KRb3Li4Te4 (space group Amm2)
functional: r2SCAN+rVV10+SOC
remark: doubtful: it includes the strain energy of another functional's geometry
relative energy vs. I4mm ordering: 0.019 meV atom⁻¹